Computed values

According to r²SCAN+D3(BJ), TiSnSSe<sub>3</sub> (No. 8) (+2% biaxial strain in the (100) plane, other dimensions held) has a ⟨d<sub>NN</sub>⟩ of 2.564 angstrom, a minimum distance from Ti to its nearest neighbors of 2.405 angstrom and a maximum distance from Ti to its first-shell neighbors of 2.658 angstrom. At the r²SCAN level, Zn<sub>2</sub>SbNi<sub>3</sub>O<sub>8</sub> (No. 166) (remark: not the ground state) shows a N(E) within ~0.4 eV of E<sub>F</sub> of 0.192 states/eV per atom, a spin polarization near the Fermi level of 95.33 %, a polycrystalline shear modulus in the Voigt-Reuss-Hill approximation of 69.25 GPa, an E<sub>Hill</sub> of 183.9 GPa, an elastic stiffness constant C<sub>11</sub> of 269.9 GPa and an elastic stiffness constant C<sub>12</sub> of 138.5 GPa.